Simulation summary

BaLa<sub>2</sub>O<sub>5</sub>Ti in Immm
functional: r2SCAN+U
elastic stiffness C44: 42.7 GPa
elastic stiffness C55: 35.9 GPa
elastic stiffness C66: 52.9 GPa

NaSrAcCl6 in P42nm
functional: r2SCAN+rVV10
formation energy: -2.7 eV atom⁻¹